Simulation summary

| crystal | space group | theory | largest atomic moment [μB] | magnetisation [T] | lead of parallel spins over the best other order [meV per magnetic atom] |
|---|---|---|---|---|---|
| TlVF₄ | No. 11 | r2SCAN+U | 1.51 | 0.00 | -16 |